Calculated properties

Compound; Space group; Case; Method; Remark; Result
aluminum (Al); Fm-3m; pair of substitutional copper (replacing aluminum) and interstitial hydrogen atoms, 108-site supercell, pair separation 3.27 Å, 2 common host neighbors, H coordinated by 4 Al; r²SCAN; not checked against measurements; binding energy of the complex (positive if association is favoured) 0.016 eV
one Ir atom on free-standing pristine monolayer 1H-MoS2, at 2% biaxial tension; -; -; r2SCAN+rVV10; this method missed its lab check; "E_ads at the most favorable site, referenced to the isolated atom, positive for binding 3.32 eV; E_TS (through-sheet penetration, free atom = 0) -1.31 eV; energy at the most stable site relative to bulk Ir 4.27 eV; E_TS for penetration vs. bulk Ir 6.28 eV"
iridium (Ir); Fm-3m; pair of substitutional aluminum (replacing iridium) and interstitial nitrogen atoms, 108-site supercell, pair distance 1.79 Å, no shared host neighbors, N coordinated to 3 Ir; RPBE on rescaled r2SCAN geometries; "not checked against measurements; the interaction reaches far, so further shells and periodic images may matter"; binding energy of the complex (positive if association is favoured) 0.468 eV
one titanium atom on an unsupported, defect-free monolayer of GaS; -; -; HSE06+rVV10 on r2SCAN+rVV10 geometries; "the same calculation in r2SCAN+rVV10 missed its lab check; a lower state that displaces an atom of the sheet isn't counted"; E_ads at the most favorable site, referenced to the isolated atom, positive for binding 1.85 eV
copper (Cu); Fm-3m; pair of substitutional molybdenum (replacing copper) and interstitial carbon atoms, 108-site supercell, pair separation 1.88 Å, 4 common host neighbors, C coordinated by 5 Cu; PBEsol on rescaled r2SCAN geometries; not checked against measurements; binding energy of the complex (positive if association is favoured) 1.230 eV
single Au adatom on a free-standing h-BN monolayer containing a single N vacancy; -; -; rev-vdW-DF2 on r2SCAN+rVV10 geometries; the same calculation in r2SCAN+rVV10 missed its lab check; "E_ads at the most favorable site, referenced to the isolated atom, positive for binding 3.48 eV; E_TS (through-sheet penetration, free atom = 0) 0.14 eV; lowest-energy-site energy with respect to an adatom on the pristine monolayer -3.11 eV; energy at the through-sheet saddle point with respect to an adatom on the defect-free sheet 0.51 eV"
single Sc atom on freestanding 1H-WS2 monolayer with two adjacent S column vacancies (four S atoms missing); -; -; rev-vdW-DF2 on r2SCAN+rVV10 geometries; the same calculation in r2SCAN+rVV10 missed its lab check; "E_ads at the most favorable site, referenced to the isolated atom, positive for binding 4.83 eV; E_TS (through-sheet penetration, free atom = 0) -1.62 eV; lowest-energy-site energy with respect to an adatom on the pristine monolayer -3.02 eV; energy at the through-sheet saddle point with respect to an adatom on the defect-free sheet 0.20 eV"
Ru; P63/mmc; O-O pair (interstitial O), 96-site supercell, 2.48 Å apart, sharing 1 host neighbour, each O beside 4 Ru; RPBE on rescaled r2SCAN geometries; "not checked against measurements; the interaction reaches far, so further shells and periodic images may matter"; binding energy of the complex (positive if association is favoured) 0.069 eV
one Li atom on free-standing monolayer h-BN with a 21.8° tilt boundary of pentagons and heptagons, with N-N bonds; -; -; r2SCAN+rVV10; this method missed its lab check; "E_ads at the most favorable site, referenced to the isolated atom, positive for binding 1.07 eV; E_TS (through-sheet penetration, free atom = 0) 1.14 eV; energy at the most stable site relative to bulk Li 0.55 eV; E_TS for penetration vs. bulk Li 2.76 eV; lowest-energy-site energy with respect to an adatom on the pristine monolayer -0.92 eV; energy at the through-sheet saddle point with respect to an adatom on the defect-free sheet 1.29 eV"
single Na adatom on free-standing monolayer h-BN with one B monovacancy under 4% biaxial tensile strain; -; -; r2SCAN+rVV10; this method missed its lab check; "E_ads at the most favorable site, referenced to the isolated atom, positive for binding 4.01 eV; E_TS (through-sheet penetration, free atom = 0) -1.74 eV; energy at the most stable site relative to bulk Na -2.88 eV; E_TS for penetration vs. bulk Na -0.60 eV; lowest-energy-site energy with respect to an adatom on the pristine monolayer -3.87 eV; energy at the through-sheet saddle point with respect to an adatom on the defect-free sheet -1.59 eV"
single Pd adatom on a free-standing pristine 1H-TaS2 monolayer; -; -; rev-vdW-DF2; the same calculation in r2SCAN+rVV10 missed its lab check; "E_ads at the most favorable site, referenced to the isolated atom, positive for binding 3.13 eV; E_TS (through-sheet penetration, free atom = 0) 0.07 eV; energy at the most stable site relative to bulk Pd 0.89 eV; E_TS for penetration vs. bulk Pd 4.09 eV"
Mo single atom on divacancy-defective freestanding h-BN monolayer; -; -; rev-vdW-DF2 on r2SCAN+rVV10 geometries; the same calculation in r2SCAN+rVV10 missed its lab check; "E_ads at the most favorable site, referenced to the isolated atom, positive for binding 8.00 eV; E_TS (through-sheet penetration, free atom = 0) -6.57 eV; lowest-energy-site energy with respect to an adatom on the pristine monolayer -7.74 eV; energy at the through-sheet saddle point with respect to an adatom on the defect-free sheet -6.31 eV"
one Ru atom on substrate-free monolayer 1H-WSe2 with one vacant W site; -; -; r2SCAN+rVV10; this method missed its lab check; "E_ads at the most favorable site, referenced to the isolated atom, positive for binding 10.20 eV; energy at the most stable site relative to bulk Ru -3.53 eV; lowest-energy-site energy with respect to an adatom on the pristine monolayer -8.02 eV"
one Co atom on free-standing graphene with a single C vacancy, at 4% biaxial tension; -; -; r2SCAN+rVV10; this method missed its lab check; "E_ads at the most favorable site, referenced to the isolated atom, positive for binding 7.80 eV; E_TS (through-sheet penetration, free atom = 0) -6.24 eV; energy at the most stable site relative to bulk Co -2.91 eV; E_TS for penetration vs. bulk Co -1.35 eV; lowest-energy-site energy with respect to an adatom on the pristine monolayer -6.65 eV; energy at the through-sheet saddle point with respect to an adatom on the defect-free sheet -5.08 eV"
one Ir atom on free-standing monolayer 1H-WS2 with a vacancy of one W and all its six S neighbours; -; -; rev-vdW-DF2 on r2SCAN+rVV10 geometries; "the same calculation in r2SCAN+rVV10 missed its lab check; the empty opening is metastable"; "E_ads at the most favorable site, referenced to the isolated atom, positive for binding 9.26 eV; lowest-energy-site energy with respect to an adatom on the pristine monolayer -6.18 eV"
one N atom + free-standing SV graphene (one C vacancy); -; -; RPBE-D3(0) on r2SCAN+rVV10 geometries; barely checked against measurements; "binding energy E_b at the lowest-energy site (with respect to the isolated atom, positive for binding) 11.49 eV; energy relative to ½ N2 (at its deepest site) -6.46 eV; energy relative to an adatom on the pristine sheet (at its deepest site) -10.84 eV"
free-standing defect-free graphene with one W adatom, at 4% biaxial tensile strain; -; -; rev-vdW-DF2 on r2SCAN+rVV10 geometries; the same calculation in r2SCAN+rVV10 missed its lab check; "E_ads at the most favorable site, referenced to the isolated atom, positive for binding 0.95 eV; E_TS (through-sheet penetration, free atom = 0) 2.24 eV"
Al adatom on monolayer 1H-MoS2 (free-standing, one S vacancy in the upper face) under 6% biaxial tension; -; -; rev-vdW-DF2 on r2SCAN+rVV10 geometries; the same calculation in r2SCAN+rVV10 missed its lab check; "E_ads at the most favorable site, referenced to the isolated atom, positive for binding 4.07 eV; E_TS (through-sheet penetration, free atom = 0) -1.39 eV; lowest-energy-site energy with respect to an adatom on the pristine monolayer -1.75 eV; energy at the through-sheet saddle point with respect to an adatom on the defect-free sheet 0.92 eV"
Co; Fm-3m; O-O pair (interstitial O), 108-site supercell; r²SCAN; "not checked against measurements; r2SCAN overstates cobalt's moment"; E_bind for the most energetically favourable geometry found (positive if bound) 0.449 eV
single Co adatom on a free-standing pristine 1H-WS2 monolayer; -; -; HSE06+rVV10 on r2SCAN+rVV10 geometries; the same calculation in r2SCAN+rVV10 missed its lab check; "E_ads at the most favorable site, referenced to the isolated atom, positive for binding 1.14 eV; E_TS (through-sheet penetration, free atom = 0) 2.20 eV"
1T-PtSe2 monolayer, free-standing, with adjacent upper-face and lower-face Se vacancies at minimum separation and one Mo atom; -; -; RPBE on r2SCAN+rVV10 geometries; "the same calculation in r2SCAN+rVV10 missed its lab check; a lower state that displaces an atom of the sheet isn't counted"; "E_ads at the most favorable site, referenced to the isolated atom, positive for binding 3.59 eV; lowest-energy-site energy with respect to an adatom on the pristine monolayer -2.43 eV"
1T-PtSe2 monolayer, free-standing, with adjacent upper-face and lower-face Se vacancies at minimum separation and one Fe atom; -; -; rev-vdW-DF2 on r2SCAN+rVV10 geometries; the same calculation in r2SCAN+rVV10 missed its lab check; "E_ads at the most favorable site, referenced to the isolated atom, positive for binding 4.49 eV; E_TS (through-sheet penetration, free atom = 0) -3.86 eV; lowest-energy-site energy with respect to an adatom on the pristine monolayer -2.27 eV; energy at the through-sheet saddle point with respect to an adatom on the defect-free sheet -1.63 eV"
Zr single atom + V_S(top) in free-standing 1H-TaS2 monolayer; -; -; r2SCAN+rVV10 on rev-vdW-DF2 geometries; "this method missed its lab check; noisy, as this method makes the sheet falsely magnetic"; "E_ads at the most favorable site, referenced to the isolated atom, positive for binding 6.34 eV; E_TS (through-sheet penetration, free atom = 0) -4.12 eV; lowest-energy-site energy with respect to an adatom on the pristine monolayer 0.45 eV; energy at the through-sheet saddle point with respect to an adatom on the defect-free sheet 2.67 eV"
single Cd adatom on a free-standing pristine 1H-WSe2 monolayer; -; -; rev-vdW-DF2 on r2SCAN+rVV10 geometries; the same calculation in r2SCAN+rVV10 missed its lab check; "E_ads at the most favorable site, referenced to the isolated atom, positive for binding 0.16 eV; E_TS (through-sheet penetration, free atom = 0) 6.17 eV"